First-principles data

Zr3Pt3Zn2Ga (Amm2) / PET-MAD-S 1.6 (machine-learned potential) / Voigt–Reuss–Hill shear modulus 56.09 GPa / polycrystalline Young's modulus (Hill) 150.0 GPa / frequency of the highest optical mode at Γ in the computed cell 228.4 cm-1 / isotropic Poisson ratio (VRH) 0.337 / v_L (polycrystal) 4.510 km s⁻¹ / aggregate shear-wave velocity V_S 2.235 km s⁻¹
Cu1 Ge2 La2 Pd1 (No. 187) / PET-OMat-S (machine-learned potential) / Voigt–Reuss–Hill shear modulus 25.71 GPa / polycrystalline Young's modulus (Hill) 69.28 GPa / C11 127.2 GPa / C12 73.64 GPa / C13 56.67 GPa / C33 80.82 GPa